the bond scission of adsorbed MoOI2 that gives MoOI* and I* on molybdenum (110) was studied in harmonic transition-state theory on r2SCAN+rVV10//rev-vdW-DF2 (remark: the same calculation in rev-vdW-DF2 missed its lab check on barriers), where its log10 of the forward rate constant in s⁻¹ (200 °C) equals 11.7, its log10 of the forward rate constant in s⁻¹ (300 °C) equals 11.7, its log10 of the forward rate constant in s⁻¹ (400 °C) equals 11.8 and its log10 of the backward rate constant in s⁻¹ (300 °C, per site at unit coverages) equals 7.3.
Within G0W0 from r2SCAN + r2SCAN relaxation energies, Sb on Al's site in InAl7N8 in Cm (an ordered alloy, on the 2a site with 4 N neighbours at a mean 1.91 Å) (remark: a charge may not be stable; the host's gap may be too narrow; not converged with the cell's size; not checked against measurements) is found to have a transition level above valence band (0/-1) of 4.75 eV.